{"formula": "alpha-calcium fluoride", "case": "P interstitial migration, path: the lowest for long-range travel within one plane, charge -1", "xc": "DFT-PBEsol", "remark": "a rival form or path lies close; not checked against measurements", "lowest principal component of the activation elastic dipole tensor, transition state minus the orientation average of the ground state (positive if the crystal expands) [eV]": -7.8, "second-largest eigenvalue of the migration dipole tensor P_sad − ⟨Pgs⟩, ground state averaged over its orientations, positive sign for dilation [eV]": -4.8, "maximum eigenvalue of the elastic dipole difference P_saddle − ⟨Pgs⟩, with ⟨ ⟩ the average over orientations (positive = expansive) [eV]": 10.1}
{"formula": "zinc-blende InP", "sg": "F-43m", "case": "B migration by the interstitial mechanism, path: the lowest for long-range travel, charge +1", "xc": "DFT (r2SCAN)", "remark": "a rival form or path lies close; this method missed its lab check", "lowest principal component of the activation elastic dipole tensor, transition state minus the orientation average of the ground state (positive if the crystal expands) [eV]": -6.7, "second-largest eigenvalue of the migration dipole tensor P_sad − ⟨Pgs⟩, ground state averaged over its orientations, positive sign for dilation [eV]": -4.0, "maximum eigenvalue of the elastic dipole difference P_saddle − ⟨Pgs⟩, with ⟨ ⟩ the average over orientations (positive = expansive) [eV]": -2.0}
{"formula": "ferroelectric orthorhombic hafnium oxide", "case": "vanadium interstitial migration, path: the lowest for long-range travel along one line, charge +2", "xc": "DFT (r2SCAN)", "remark": "depends on the cell's size; the supercell may bias an open shell's anisotropy; not checked against measurements", "lowest principal component of the activation elastic dipole tensor, transition state minus the orientation average of the ground state (positive if the crystal expands) [eV]": -19.3, "second-largest eigenvalue of the migration dipole tensor P_sad − ⟨Pgs⟩, ground state averaged over its orientations, positive sign for dilation [eV]": -8.6, "maximum eigenvalue of the elastic dipole difference P_saddle − ⟨Pgs⟩, with ⟨ ⟩ the average over orientations (positive = expansive) [eV]": 11.7}
{"formula": "nickel disilicide (NiSi2)", "sg": "Fm-3m, #225", "case": "F interstitial migration, path: the lowest for long-range travel", "xc": "DFT-PBEsol", "remark": "not checked against measurements", "lowest principal component of the activation elastic dipole tensor, transition state minus the orientation average of the ground state (positive if the crystal expands) [eV]": -1.7, "second-largest eigenvalue of the migration dipole tensor P_sad − ⟨Pgs⟩, ground state averaged over its orientations, positive sign for dilation [eV]": 8.9, "maximum eigenvalue of the elastic dipole difference P_saddle − ⟨Pgs⟩, with ⟨ ⟩ the average over orientations (positive = expansive) [eV]": 15.4}